## Sc2Al in P63/mmc, +0.5% biaxial strain in the (10-10) plane
PET-OMAD-S (machine-learned potential) results
strain energy Es: 0.401 meV per atom
half-trace of the in-plane stress tensor (compression negative): 0.635 GPa

## ordered Cd0.125Zn0.875O in P3m1, #156
r²SCAN50 results
calculated Eg: 4.89 eV

## Mg3WN4 in C2/m, #12, -0.5% biaxial strain in the (001) plane
MACE-MPA-0 (machine-learned potential) results
strain energy Es: 0.234 meV per atom
half-trace of the in-plane stress tensor (compression negative): -0.587 GPa

## SnTe2 in P6_3mc, #186, -3% uniaxial strain along [0001]
r²SCAN+D3(BJ) results
lattice parameter a: 4.183 angstrom
lattice parameter c: 12.35 angstrom
crystallographic density Dx: 6.634 g/cc
average nearest-neighbor distance ⟨dNN⟩: 2.971 angstrom
distance from tin to the closest atom in its first coordination shell: 2.965 angstrom
maximum first-shell Sn–neighbour separation r_max: 2.984 angstrom

## KAlSeTe in Cc, #9
PET-OMat-S (machine-learned potential) results
mean atomic volume: 33.7 Å3/atom

## MoPt3 in R-3m
r²SCAN+rVV10 results
E_form: -0.18 eV per atom

## La4BiS7 in P-4m2, #115
r²SCAN+SOC results
electronic density of states near the Fermi level (within about 0.4 eV): 0.221 states/eV per atom

## K2CuAuC4 in P4/mmm, #123, on the lattice of Rb2CuAuC4
HSE06+BSE results
lowest direct exciton binding energy: 0.889 eV
E_opt (first bright exciton): 2.345 eV

## Ti3S4SeTe in P3m1, #156, on the lattice of Hf3S4SeTe
HSE12 results
calculated Eg: 0.00 eV

## ScAgIn2 in Fm-3m, #225
r2SCAN meta-GGA results
remark: without LO-TO splitting
maximum zone-center phonon frequency (no LO-TO splitting): 190 cm⁻¹

## BaPbHgO2I2 in Cm, #8
GW (G₀W₀@r²SCAN) results
calculated Eg: 3.81 eV

## MoRhNiAg in P4mm
HSE12s results
calculated Eg: 0.00 eV

## Cu3In2Bi in Amm2
DFT (PBEsol) results
electronic density of states near the Fermi level (within about 0.2 eV): 0.339 states/eV per atom

## Cu2ZnSiTe2Se2 in Fmm2, #42, at 8 GPa
DFT (PBEsol) results
calculated Eg: 0.16 eV

## Au7Ni2 in P-31m, #162
r2SCAN meta-GGA results
lattice parameter a: 4.960 angstrom
lattice parameter c: 6.797 angstrom
crystallographic density Dx: 17.16 g/cc
average nearest-neighbor distance ⟨dNN⟩: 2.724 angstrom
distance from nickel to the closest atom in its first coordination shell: 2.719 angstrom
maximum first-shell Ni–neighbour separation r_max: 2.864 angstrom

## Pt7Cu in Fm-3m, #225, +3% biaxial strain in the (001) plane, other dimensions held
PET-OMat-S (machine-learned potential) results
strain energy Es: 37.08 meV per atom
half-trace of the in-plane stress tensor (compression negative): 12.14 GPa

## ScMn2Ge4 in I4/mmm, #139
DFT (PBEsol) results
electronic density of states near the Fermi level (within about 0.2 eV): 0.583 states/eV per atom
spin polarization near EF: 8.91 %
largest single-site spin moment (m_max): 2.669 μ_B

## Hf4NbS8Te2 in P3m1, #156, +1% uniaxial strain along [11-20]
r²SCAN+rVV10 results
calculated Eg: 0.00 eV

## cubic inverse perovskite Ca3GeO, +3% biaxial strain in the (001) plane, other dimensions held
r2SCAN meta-GGA results
average nearest-neighbor distance ⟨dNN⟩: 2.591 angstrom
distance from oxygen to the closest atom in its first coordination shell: 2.358 angstrom
maximum first-shell O–neighbour separation r_max: 2.428 angstrom

## Ti2MnFePt2Al2 in P-4m2
DFT (PBEsol) results
mean atomic volume: 13.4 Å3/atom

## CoCu4In in F-43m, +1.6% biaxial strain in the (001) plane
DFT (PBEsol) results
electronic density of states near the Fermi level (within about 0.2 eV): 0.824 states/eV per atom
spin polarization near EF: -52.61 %
largest single-site spin moment (m_max): 1.146 μ_B
strain energy Es: 2.852 meV per atom
half-trace of the in-plane stress tensor (compression negative): 2.518 GPa

## Mo2Ru3Co3 in Amm2, #38
PET-OMat-S (machine-learned potential) results
isotropic shear modulus μ (Hill approximation): 121.9 GPa
VRH-averaged elastic modulus E: 314.5 GPa
polycrystalline Poisson's ratio ν (Hill average): 0.290
longitudinal acoustic velocity (polycrystalline average): 6.195 km/s
vt (polycrystal): 3.371 km/s
θD from the mean sound velocity: 476.2 K

## GeS2 in I-42d, #122
GLLB-SC results
harmonic average of the effective mass of holes over crystal directions: 0.746 m0

## La2YBiO4Te2 in Amm2, #38, -1% uniaxial strain along [010]
r2SCAN meta-GGA results
maximum first-shell O–neighbour separation r_max: 2.384 angstrom
average lateral strain: 0.278 %